amorphous InGaZnO4 (cooled at 270 K/ps), O atom (bonded to 2 In and 1 Ga; 3.14 Å from the defect) at an O vacancy (charge 0; the missing O was bonded to 2 In and 2 Zn; nearest metals Zn at 1.5 Å, Zn at 1.9 Å, In at 1.9 Å, In at 2.4 Å and Ga at 3.5 Å) by LAK on r2SCAN geometries (remark: such values missed their lab check; a learned potential made the glass) → electric quadrupole coupling constant C_Q of the O-17 nucleus 4.26 MHz
amorphous ternary oxide containing indium and zinc in a mole ratio of 1 to 3, Zn atom (bonded to 4 O; 2.81 Å from the defect) at an O vacancy (charge +2; the missing O was bonded to 3 In and 1 Zn; nearest metals In at 2.0 Å, In at 2.2 Å, In at 2.6 Å, Zn at 2.8 Å and Zn at 2.9 Å) by LAK on r2SCAN geometries (remark: such values missed their lab check; a learned potential made the glass; includes a lasting rearrangement of the glass) → C_Q(⁶⁷Zn) 13.1 MHz
Sb in place of one Al atom 2.2 Å below the Al/Ir-terminated IrAl(110) surface by BEEF-vdW on rescaled rev-vdW-DF2 geometries (remark: the same calculation in rev-vdW-DF2 missed its lab check on pure metals) → formation energy of substitutional Sb at the Al site relative to SbH3(g) − 3/2 H2(g) and Al(s) 1.66 eV, seg. energy (ref. like site at depth 4.4 Å, negative favors this site) -0.73 eV
interstitially incorporated H close to where the HfO2/SiO2 stack meets a strained Si0.75Ge0.25(001) layer pseudomorphic to Si, 0.4 Å into the Si0.75Ge0.25 from interface 4, the lower (001) face of Si0.75Ge0.25 against SiO2, bonded to 2 Si at charge +1, bonded to 1 Si at charge -1, Fermi level at the VBM of Si0.75Ge0.25, against H2 molecules by HISS (remark: one site in one model; not checked against measurements) → formation energy for a defect charge of +1 0.43 eV, formation energy for a defect charge of 0 1.35 eV, formation energy for a defect charge of -1 1.74 eV
silicon carbide [P6_3mc, No. 186], C-site vacancy at the core of an a-type threading edge dislocation, 4H crystal, dislocation running along [0001], b = 1/3⟨11-20⟩, plane of glide (1-100), energetically preferred core of those found, line coverage of one defect per 10.1 Å by r²SCAN (remark: this method missed its lab check in Si; may not be converged with the cell's size; a better reconstructed core would probably bind less) → binding energy to the dislocation (positive = attractive) for a mid-gap Fermi level, charge state 0 at the core and +2 in the bulk 5.35 eV, binding energy to the dislocation in charge state +2 (positive = attractive) 3.52 eV, binding energy to the dislocation in charge state +1 (positive = attractive) 4.63 eV, binding energy to the dislocation in charge state 0 (positive = attractive) 5.35 eV
gaseous Ti(NMe2)2⁺, doublet, cation of: bis(dimethylamido)titanium by ωB97X-D3(BJ) → Ti(center)–N(ligand) distance 1.837 angstrom, bond angle ∠(N–Ti–N) 130 deg
bcc W(001)/O/bcc W(001) junction with 14.9 O atoms per nm², layers listed bottom to top, close-packed directions aligned by r²SCAN (remark: this method missed its lab check; an idealized interface; it has moments that may be an artifact) → work of separation along the weakest cleavage plane 2.79 J/m²
polar orthorhombic (Pca21) HfO2 with Mg on 3.12% of the cation sites and compensating vacancies on 1.56% of the O sites, (111) film at 0% biaxial strain, one quasi-random Hf31MgO63 cell, uniform polarization reversal through the tetragonal structure by LDA (remark: not checked against measurements; the tetragonal structure is distorted) → energy barrier to polarisation reversal, ΔE_b 62.7 meV per formula unit, ΔE between final and initial polarization states, E_final − E_initial, with dopants kept on their original sites 9.1 meV per formula unit, ferroelectric polarization P_s along c, half of the total reversal 2P_s 52.6 μC cm⁻²
the gas-phase protolysis Co(acac)2 + HCl → Co(acac)Cl + Hacac, Hacac: acetylacetone (enol), acac: acetylacetonate by transition-state theory with Eckart tunneling on PBE0-D3(BJ)//ωB97X-D3(BJ) (remark: the same calculation in ωB97M-V missed its lab check on rates) → base-10 logarithm of the limiting high-pressure rate constant k_∞ in cm³ molecule⁻¹ s⁻¹ at 100 °C -13.2, base-10 logarithm of the limiting high-pressure rate constant k_∞ in cm³ molecule⁻¹ s⁻¹ at 200 °C -13.1, base-10 logarithm of the limiting high-pressure rate constant k_∞ in cm³ molecule⁻¹ s⁻¹ at 300 °C -13.0, base-10 logarithm of the limiting high-pressure rate constant k_∞ in cm³ molecule⁻¹ s⁻¹ at 400 °C -12.9
reaction Ti(N(CH3)2)2(NH2)Cl2* → Ti(N(CH3)2)2(HCl)(NH)Cl* on N/Ti-terminated TiN(100) by harmonic transition-state theory on r2SCAN+rVV10//rev-vdW-DF2 (remark: the same calculation in rev-vdW-DF2 missed its lab check on barriers; only an estimate, as no saddle converged) → log10(k_f/s⁻¹) at 200 °C -2.0, log10(k_f/s⁻¹) at 300 °C 0.8, log10(k_f/s⁻¹) at 400 °C 2.8, log10(k_−1/s⁻¹), reverse step, T = 300 °C 12.4
gaseous GeH2(OH)2, name: dihydroxygermane by ωB97M-V//ωB97X-D3(BJ) (remark: the ion is at best metastable) → Ge 4p character of the excess-electron orbital in the relaxed anion 46 %, O 2p character of the excess-electron orbital in the relaxed anion 25 %, Ge 4s character of the excess-electron orbital in the relaxed anion 15 %, H 1s character of the excess-electron orbital in the relaxed anion 4 %, proportion of the added electron's orbital lying outside the occupied shells of the free atoms at the optimized anion geometry 8 %, root-mean-square radius of the excess electron's orbital at the optimized anion geometry 2.1 angstrom
La interstitial in carbon-doped oxide (SiCOH) with CH3:Si = 2:3, electron chemical potential at midgap by DD-PBE0 on r2SCAN geometries (remark: not checked against measurements; the glass is a bond-switching model; a higher charge may be more stable) → energetically favoured charge state 1 e
face-centered cubic thallium by r²SCAN (remark: the lattice has imaginary phonons at 295 K in one or more functionals) → lattice parameter a 4.922 angstrom
InCa [I4/mmm, No. 139], r2SCAN lattice parameters and atomic positions by HSE06 + Boltzmann transport with a constant relaxation time (remark: the same calculation in r2SCAN missed its lab check on Hall coefficients for a constant mean free path; a component's sign depends on the scattering that is assumed; so anisotropic that a polycrystal's value can lie far from the mean) → ordinary R_H (B ∥ a, B → 0, 295 K) 0.972 ×10⁻¹⁰ m³/C, weak-field ordinary Hall constant at 295 K for a c-axis field (positive if hole-like) 1.72 ×10⁻¹⁰ m³/C, ordinary ⟨R_H⟩ (295 K, B → 0, orientation average) 1.22 ×10⁻¹⁰ m³/C
gaseous Nb(NtBu)H2, name: (tert-butylimido)dihydridoniobium by r2SCAN-D4//ωB97X-D3(BJ) (remark: not checked against measurements; a ground state's spin is unsure) → adiabatic IP (cation undergoes rearrangement) 7.01 eV
wurtzite AlN alloyed with In at 4.17% of the cation sites, fully relaxed Al46In2N48 supercell, one special quasi-random structure by r2SCAN+rVV10 → average AIM (Bader) charge of Al 2.50 e, average AIM (Bader) charge of In 1.55 e, average AIM (Bader) charge of N -2.46 e
bare MgO (100) substrate, C atom (in C2H3O2; bonded to 3 H and C) of reacted acetic acid (split into C2H3O2 (on Mg) and H (on O)), coverage 0.71 × 10¹⁴ cm⁻² by r2SCAN ΔSCF on r2SCAN+rVV10 geometries (remark: not checked against measurements; other products may be lower) → C 1s core-level shift with respect to C bound to 3 H and another C in gaseous AcOH -1.73 eV, initial-state contribution to the C 1s core-level shift relative to C bonded to 3 H and C in gas-phase AcOH -0.82 eV, core-hole screening contribution to the C 1s binding energy shift with respect to C bound to 3 H and another C in gaseous AcOH -0.91 eV
aqueous cleavage of the Hf-O bond of Hf(OH)3-OAl(OH)2(H2O) (a cluster model of doped or mixed HfO2) by H2O2 (keeping its O-O bond), plus 3 explicit H2O, etchant conc. 1 M, route beginning with attachment of the incoming group to the metal by ωB97M-V/SMD//B3LYP-D4 (remark: this method missed its lab check; includes the metal's uptake of water; the metal may hold too few waters; forms with a further bridge, which can be much lower, were left out) → electronic energy of the third intermediate relative to the separated reactants (with the bond whole and a new group other than water on the metal) -170.3 kJ/mol, electronic energy of TS4 (Hf–O bond cleavage) relative to the separated reactants -110.0 kJ mol⁻¹, electronic energy of the post-reaction complex with respect to the separated reactants -126.9 kJ mol⁻¹
antiparallel-stacked ZrSe2 bilayer in the AbC AcB configuration, at 2 GPa vertical pressure, sites listed from the bottom up, capitals for anions by rev-vdW-DF2 (remark: not checked against measurements; sensitive to the choice of valence shells) → interlayer gap Δz between the interfacial atomic planes 2.845 angstrom
the transition state in the aqueous cleavage of the Zn-O bond of Zn(OH)(H2O)2-OIn(OH)2(H2O) (a cluster model of an oxide of In, Ga, Zn or Sn, such as IGZO or ITO) by acid hydrolysis with H3O⁺, 3 further explicit waters, etchant at 1 mol/L, hydrolysis; at this point: Zn-O breaks by ωB97M-V/SMD//B3LYP-D4 → charge of the central Zn in Knizia's intrinsic atomic orbital scheme 1.57 e, IAO charge q(O) of the leaving atom -0.95 e
missing O atom with H added, near the boundary of amorphous Al2O3 on amorphous InGa3Zn2O8, at a depth of 1.1 Å in amorphous InGa3Zn2O8 from interface 1 by HSE (remark: one site in one model; the passivant doesn't stay bonded at the defect) → M_tot (spin) for charge state +2 1 μB, nearest-neighbour distance of the H atom (H–O), q = +2 0.961 angstrom, IAO partial charge on H (charge state +2) 0.39 e, largest local magnetic moment by Hirshfeld analysis, on Ga, charge state +2 0.39 μB
baddeleyite-type hafnium oxide, Li-on-Hf substitution, charge -2, spin 1/2, about C1 symmetry, nucleus: O with 1 Li at 1.93 Å and 2 Hf at 1.95 to 2.02 Å, 2.81 Å from the atom with the most spin by PBEsol on HSE06 geometries (remark: this charge is never the stable one) → isotropic hyperfine parameter a for ¹⁷O -6.42 MHz, uniaxial hyperfine constant b of the oxygen-17 nucleus (A∥ = a + 2b) -7.64 MHz, electric quadrupole interaction constant eQV_zz/h of O-17 1.49 MHz, net spin within the atom's Voronoi cell 0.049 electrons
a-InGaZnO (In:Ga:Zn = 10:1:1), In atom (bonded to 5 O at 2.08 to 2.20 Å), pristine structure from quench run 2 by r2SCAN with semicore states (remark: such values missed their lab check, which had only other elements; a learned potential made the glass) → C_Q (e²qQ/h) of ¹¹⁵In 190 MHz
reaction WF2(OH)(g) → WF(OH)(g) + F(g) by r2SCAN-D4//ωB97X-D3(BJ) (remark: not checked against measurements; a ground state's spin is unsure) → energy required to break the bond at T = 0 K 5.81 eV
H-terminated Si(100)-(2×1), one H per surface dimer atom, full inhibitor layer of ethanol (bound by EtOH → C2H5O* + H*, opening a bond of the surface), surface cell area 1.18 nm², 3.4 molecules nm⁻² by r2SCAN+rVV10 (remark: this method missed its lab check on layers' densities and losses; this layer may not form) → mean reaction energy per molecule -0.79 eV, reaction energy of putting back the most weakly held molecule -0.60 eV
F_W defect 3.1 Å beneath the Si-terminated surface of tetragonal WSi2(112), fluorine relaxes away from the ideal site by r2SCAN+rVV10 on rescaled rev-vdW-DF2 geometries (remark: the same calculation in rev-vdW-DF2 missed its lab check on pure metals) → F-for-W substitutional energy with μ(F) = E(HF, gas) − ½E(H2, gas) and μ(W) = E(solid W) per atom 3.11 eV, seg. energy (ref. like site at depth 5.1 Å, negative favors this site) -0.75 eV
amorphous Al2O3 with 7.2 F/nm², reaction Al(py)* + 3 F* → Al vacancy + AlF3(py)(g) (py = pyridine) at a top Al atom (originally bonded to 2 O and 2 F), surface area of 1.11 nm² per cell by ωB97M-V//r2SCAN+rVV10 (remark: not checked against measurements; one patch of a glass that a learned potential made; the surface is metastable, as it has a lower form) → E_des of the etch product 3.18 eV
the gas-phase dissociative electron attachment e⁻ + WCl5 → WCl4⁻ + Cl by ωB97M-V//ωB97X-D3(BJ) (remark: not checked against measurements) → thermodynamic threshold (T = 0 K) 0.35 eV
unsupported (100) nanosheet comprising 6 cationic layers of orthorhombic Pca21-ZrO2, polar axis c, 1×2 cell, bare, doped with 2 N for O and 1 O vacancy per 51 Å² cell, dopants in the outermost cation layer by PBEsol on r2SCAN+rVV10 geometries (remark: not checked against measurements; the doped film is only metastable) → dissolution energy of N from NH3 with formation of H2O 2.598 eV per N, doping-induced shift of the dopant-side vacuum level relative to the far-side vacuum level -0.55 eV
beta-silicon nitride, N vacancy, N site surrounded by 3 Si atoms averaging 1.73 Å away, m_tot(q = +1) = 0 μB, m_tot(q = 0) = 1 μB by HISS + one-dimensional multiphonon theory with HSE06 coupling (remark: from an extrapolated curve; other routes probably dominate; such values missed their lab check badly, and real capture can be far faster) → electron capture cross section by direct multiphonon emission at room temperature for the defect in charge state +1 9.1e-23 cm²
amorphous In-Ga-Zn oxide (In:Ga:Zn = 2:2:1), O atom (bonded to 3 In; to 4 In without the defect; 3.84 Å from the defect) at interstitial H (charge +1; as a hydroxyl; nearest metals Ga at 2.4 Å, Zn at 2.5 Å, Ga at 2.5 Å, Ga at 2.8 Å and In at 2.9 Å) by HSE06 on r2SCAN geometries (remark: such values missed their lab check; a learned potential made the glass; includes a lasting rearrangement of the glass) → electric quadrupole coupling constant C_Q of the O-17 nucleus 4.62 MHz
amorphous Ga2O3, Ga atom (bonded to 4 O; 3.80 Å from the defect) at an O vacancy holding one H (charge -1; as H on metal; the missing O was bonded to 4 Ga; nearest metals Ga at 1.9 Å, Ga at 2.1 Å, Ga at 2.2 Å, Ga at 2.3 Å and Ga at 3.2 Å) by r²SCAN (remark: such values missed their lab check; a learned potential made the glass; metals trap two of the electrons, and in HSE06 such forms are almost never as stable as charge +1) → C_Q (e²qQ/h) of ⁷¹Ga -18.1 MHz, electric field gradient asymmetry parameter 0.32